First-principles data

## trigonal CrTiWN3 (P3m1), point defect Ni_Cr, 1-in-4 replacement
DFT (r2SCAN) results
remark: doubtful: the cells may be in different spin or electronic states, so their differences needn't come from the stated change
substitution energy: 0.27 eV

## rutile GeO2 (P42/mnm), Ir substituting for Ge, 1 in 8
hybrid DFT (HSE06) results
remark: doubtful: it includes the strain energy of another functional's geometry
substitution energy: 3.06 eV

## Hf2ZrSeTe5 (P3m1), Ta substituting for Hf (next to 6 Te), 1 in 8
r²SCAN+rVV10 results
remark: doubtful: it includes the strain energy of another functional's geometry
substitution energy: 1.95 eV

## MgYAl4 (P-3m1), Au substituting for Mg, 1 in 6
DFT (PBEsol) results
substitution energy: -0.13 eV